First-principles data

Crystal  Space group  Case  Functional  Electron effective mass [m₀]
GaAl2N3  P3m1  -3% biaxial strain in the (0001) plane  GGA-PBEsol  0.30
ScAl₃O₆  R3, #146  -  rSCAN  2.65